DFT results

According to RPBE//r2SCAN+rVV10, the reaction O-AlMe2* + N2H4 → O-AlMe(NHNH2)* + CH4 (co-reactant's ligand exchange; following O-H* + AlMe3 → O-AlMe2* + CH4; the grafted Al is bonded to one O and one OH of the surface) on hydroxylated α-cristobalite SiO2(101) with 4.9 single silanols per nm² (1.63 nm² surface cell) (remark: not checked against measurements) has an adsorption energy before reaction (negative if bound) of -0.79 eV, a reaction energy (from the separated reactants to the separated products, at the best site found) of -1.05 eV and a reaction energy (from the separated reactants to the adsorbed products, before desorption) of -0.27 eV.
According to r2SCAN on r2SCAN+rVV10 geometries, La dopant on the Hf site at the 180° (110) domain wall in orthorhombic Pca2_1 Hf0.5Zr0.5O2 (with the tetragonal pattern reversed and the polar layers in register, cations ordered in planes that alternate along c, charge -1, defect at (0.5, 0.5, 0) of the non-polar parent's cell, one defect per 74 Å² of wall) (remark: not checked against measurements; uncorrected for its images' field, which can attract the wall) has a binding energy to the wall (positive if they attract) of 0.341 eV and a size of its energy difference between the two domains of 0.000 eV.
According to HSE06, the F_O-V_O complex in m-hafnium(IV) oxide (energetically preferred configuration in each charge state) (remark: not checked against measurements) has a lowest principal value of the elastic dipole (positive if it expands the crystal) (charge +1, Fermi level at the valence band top) of -4.6 eV, a middle principal value of the elastic dipole (positive if it expands the crystal) (charge +1, Fermi level at the valence band top) of 0.3 eV and a highest principal value of the elastic dipole (positive if it expands the crystal) (charge +1, Fermi level at the valence band top) of 1.9 eV.
According to ωB97M-V/SMD//B3LYP-D4, the cleavage of the Ti–O bond by HF in water for the Ti(OH)3-OTi(OH)3 cluster model of TiO2 (extra explicit waters: 3, etchant: 1 M, path: new group binds to the metal first) (remark: this method missed its lab check; includes the metal's uptake of water; the metal may hold too few waters; forms with a further bridge, which can be much lower, were left out) has an electronic energy of the product complex relative to the separated reactants of -63.3 kJ/mol.